First-principles data

cobalt monophosphide(100) (#62), 12.5 Å thick film by MS2 (remark: doubtful: it includes the strain energy of another functional's geometry) → surface energy 2.20 J m⁻²
InGaAl2N4 (I-4), (100) surface, 11.3 Å film by r2SCAN+D3(BJ) → surface energy 3.10 J m⁻²
zinc-blende cadmium telluride(110) (#216), 6.9 Å thick film by revPBE (remark: doubtful: it includes the strain energy of another functional's geometry) → surface energy 0.14 J m⁻²
Na$_{3}$Ag$_{2}$F$_{5}$(010) (#71), 4.9 Å thick film by GGA-PBE → surface energy 0.22 J m⁻²
Sn$_{3}$Te$_{2}$(010) (#11), 4.0 Å thick film by MACE-MPA-0 (machine-learned potential) → surface energy 0.14 J m⁻²
ordered Zn$_{0.5}$Cd$_{0.5}$O(110) (#123), 4.5 Å thick film by LDA+U (remark: doubtful: it includes the strain energy of another functional's geometry) → surface energy 0.75 J m⁻²
AlGa2P3 (Cmc21), (100) surface, 17.5 Å film by MACE-MPA-0 (machine-learned potential) → surface energy 0.64 J m⁻²
NbWC(11-20) (#156), 4.6 Å thick film by MACE-MPA-0 (machine-learned potential) → surface energy 2.73 J m⁻²
polar orthorhombic zirconium oxide(100), 10.5 Å thick film by GGA-PBEsol (remark: doubtful: the cells may differ in a second way, such as a distortion that only some of them made, so their differences needn't come from the stated change) → surface energy 1.41 J m⁻² [observed: ZrO2 (amorphous): mean surface energy = 0.7 J/m² (surface enthalpy, derived from experimental data)]
Al$_{4}$SiO$_{8}$(001) (#12), 22.3 Å thick film by GGA-PBE → surface energy 1.66 J m⁻²
MgSb2 (P21/m), (100) surface, 9.1 Å film by DFT-LDA (remark: doubtful: it includes the strain energy of another functional's geometry) → surface energy 0.58 J m⁻²
CoCuGeSi(010) (#31), 5.6 Å thick film by SevenNet-0 (machine-learned potential) → surface energy 1.24 J m⁻²
hawleyite (cadmium(II) sulfide), (110) surface, 10.4 Å thick film by MACE-MPA-0 (machine-learned potential) → surface energy 0.33 J m⁻²
MgCdSSe(11-20) (#156), 8.3 Å thick film by r²SCAN → surface energy 0.46 J m⁻²
hcp Gd (P63/mmc), (0001) surface, 5.8 Å film by WC (remark: doubtful: it includes the strain energy of another functional's geometry) → surface energy 0.90 J m⁻²
RuIrNiSi$_{6}$(100) (#44), 7.8 Å thick film by MACE-MPA-0 (machine-learned potential) → surface energy 1.32 J m⁻²
ScHf$_{3}$(0001) (#194), 5.0 Å thick film by PW91 (remark: doubtful: it includes the strain energy of another functional's geometry) → surface energy 1.50 J m⁻²
ScVAlAs(100) (#31), 3.7 Å thick film by MACE-MPA-0 (machine-learned potential) → surface energy 1.04 J m⁻²
LiMg$_{2}$Ga(110) (#225), 9.2 Å thick film by GGA-PBEsol (remark: doubtful: it includes the strain energy of another functional's geometry) → surface energy 0.68 J m⁻²
NiAs-type manganese antimonide(11-20) (#194), 4.1 Å thick film by GGA-PBE → surface energy 0.69 J m⁻²
AuGaPAs(11-20) (#160), 5.8 Å thick film by GGA-PBEsol (remark: doubtful: it includes the strain energy of another functional's geometry) → surface energy 0.49 J m⁻²
ordered Ga$_{0.5}$Al$_{0.5}$As(010) (#8), 8.0 Å thick film by MS2 (remark: doubtful: it includes the strain energy of another functional's geometry) → surface energy 0.79 J m⁻²
PtPdCu$_{2}$(010) (#12), 5.5 Å thick film by GGA-PBE → surface energy 1.70 J m⁻²
YCuAsP(100) (#129), 3.8 Å thick film by PET-OMAD-S (machine-learned potential) → surface energy 1.24 J m⁻²
wurtzite CdSe (P63mc), (10-10) surface, 15.2 Å film by r²SCAN (remark: doubtful: it includes the strain energy of another functional's geometry) → surface energy 0.32 J m⁻²
anti-NiAs-type niobium mononitride(10-10), 7.7 Å thick film by PET-MAD-S 1.6 (machine-learned potential) → surface energy 2.34 J m⁻²
(100) tetragonal CeCu2Ge2 surface (I4/mmm, no. 139), 8.2 Å thick layer by MACE-MPA-0 (machine-learned potential) → surface energy 1.29 J m⁻²
LuReNiAl(110) (#216), 8.9 Å thick film by GGA-PBEsol → surface energy 1.39 J m⁻²
Si$_{2}$CGe(11-20) (#156), 3.4 Å thick film by DFT-LDA → surface energy 0.57 J m⁻²
Fe$_{3}$Co$_{2}$Pd(100) (#65), 8.0 Å thick film by EAM (force field) → surface energy 1.64 J m⁻²
BC$_{2}$N(110) (#17), 7.7 Å thick film by GGA-PBEsol → surface energy 3.29 J m⁻²
GaAlNP(11-20) (#160), 7.1 Å thick film by GGA-PBE → surface energy 0.50 J m⁻²